Calculated properties

Calculations on HgSb₂F₁₂ (space group P-1, triclinic) with r2SCAN+rVV10 yield a hole density of states mass of 13 m_e, an effective density of valence states at 300 K of 1.2e+21 per cm³ and a distance to the next valence band of 0.00 eV.
With r2SCAN+rVV10, we obtain for Ag₂AuTe₂ (space group C2/m, monoclinic) an interband ε2 (3 eV) of 12 and an interband ε2 (5 eV) of 7.4.
With r2SCAN, we obtain for AgF (space group Pm-3m, cubic) an interband ε2 (3 eV) of 2.0 and an interband ε2 (5 eV) of 1.8.
Calculations on SrInF₅ (space group C2/c, monoclinic) with r2SCAN yield a r2SCAN gap without the coupling of 5.99 eV.
With r2SCAN, we obtain for CoPd₄Zn₅ (space group P4/mmm, tetragonal) a states at the Fermi level of 0.33 per eV per atom.
Calculations on C₇H₄Cl₂N₄ (space group P2₁/c, monoclinic) with HSE06 yield a theoretical band gap of 4.0 eV.
With r2SCAN, we obtain for Li₂AgVSe₄ (space group I-4, tetragonal) an electron mass (in the ab plane) of 1.1 m_e and an electron mass (along c) of 1.3 m_e.
With r2SCAN, we obtain for K₂(N₃)Cl (space group P4/mbm, tetragonal) a formation energy of -0.8 eV per atom.
With r2SCAN+rVV10, we obtain for CuPtCl₅ (space group C2/c, monoclinic) a magnetisation of 0.029 T and a spin polarisation at Fermi level of -72 %.
With r2SCAN+rVV10, we obtain for Zr₅Se₈ (space group Cm, monoclinic) a mean Bader basin volume (Zr) of 14.3 Å³ and a mean Bader basin volume (Se) of 29.4 Å³.
Calculations on SrCa₂Ga₆ (space group P6/mmm, hexagonal) with r2SCAN yield a resistivity times mean free path along worst axis of 26.9 ×10⁻¹⁶ Ω m².
Calculations on TaNb₁₄Fe (space group P4/mmm, tetragonal) with r2SCAN yield a magnetisation of 0.042 T and a spin polarisation at Fermi level of -11 %.
Calculations on Y₁₂Ni₆Ge (space group Im-3, cubic) with r2SCAN yield an elastic constant (C11) of 95.9 GPa, an elastic constant (C12) of 42.2 GPa and an elastic constant (C44) of 23.8 GPa.
With r2SCAN, we obtain for Ca₂Au₂Ga (space group Immm, orthorhombic) an elastic constant (C11) of 100 GPa, an elastic constant (C12) of 75.6 GPa, an elastic constant (C13) of 43.5 GPa, an elastic constant (C22) of 75.1 GPa, an elastic constant (C23) of 43.5 GPa and an elastic constant (C33) of 84.8 GPa.
With r2SCAN+rVV10, we obtain for Sb₂TeSe₂ (space group R-3m, rhombohedral) a distance to the next valence band of 0.72 eV.
With r2SCAN, we obtain for ScRh₂Al (space group P4/mmm, tetragonal) a theoretical band gap of 0.0 eV.